DFT results

InNbO4 in F-43m
functional: evGW@r2SCAN
calculated band-gap energy: 7.7 eV

TaIrRhZn in I-4m2, #119, ε_[001] = +1.5%, uniaxial
functional: GGA-PBEsol
atomic volume: 15 Å^3/atom

In3Ga2AlN6 in P3m1, #156
functional: LDA
orientationally averaged effective hole mass (harmonic average): 0.259 m0

RhPt in R-3m, #166
functional: r²SCAN
calculated band-gap energy: 0.0 eV

Mg4SnS4Te in R3m
functional: revTPSS
remark: doubtful: it includes the strain energy of another functional's geometry
E_f: -1.2 eV/atom

Sr5AsP7 in Cm
functional: r2SCAN+D4
calculated band-gap energy: 1.3 eV

SrH2PbO2BrCl in Cm, #8
functional: RPA@r2SCAN
E_f: -1.8 eV/atom

HfSn2S6 in P-31m
functional: r2SCAN+D3(BJ)
atomic volume: 23 Å^3/atom